Simulation summary

Compound, Space group, Theory, Formation energy from the elements [eV/atom]
cubic Nb2Zr6C7, Fm-3m, DFT-r2SCAN, -0.85